Computed values

| formula | method | remark | work of separation W_sep [J/m2] |
|---|---|---|---|
| cubic YPd3(110)/cubic La2O3(110) interface | r2SCAN+rVV10 | this method failed a lab check: work of separation | 2.04 |